When one Cl2 molecule in B- and P-doped silica glass with B:P:Si = 3:2:14 (simulated as Si₂₈B₆P₄O₇₅) (lowest-energy site in one cell, centered 3 Å from the nearest atom of the pristine glass, shortest contact Cl–O 2.94 Å) is calculated with r2SCAN+rVV10 (remark: not checked against measurements; the glass is a bond-switching model), the dissolution energy (referenced to the free gas, negative if favorable) is -0.62 eV and the zero-point correction to the dissolution energy is 0.02 eV. We ran r2SCAN+rVV10 on the reaction [C4H9S]* + AlMe3 → Me* + [C4H9S]AlMe2 (AlMe3 = trimethylaluminium) at a full inhibitor layer of butanethiol (bound by BuSH → C4H9S* + ½ H2; 6.1 per nm²) on bare (111) face of copper (A = 1.48 nm² per cell) (remark: not checked against measurements) and found that its energy of the separated products relative to the separated reactants is 1.48 eV. When gaseous Al(NCO)2⁻ (singlet, anion of: bis(isocyanato)aluminium) is calculated with ωB97X-D3(BJ), the Al–N distance (center to ligand) is 1.911 Å and the N–Al–N angle is 95 deg. When the point defect Ni_Si in 3C-CSi is calculated with HSE (remark: less sure for a partly filled d or f shell; a charge may not be stable; this method missed its lab check), the (+2/+1) defect level above the top of the valence band is 0.11 eV and the (+2/+1) defect level below the bottom of the conduction band is 2.11 eV.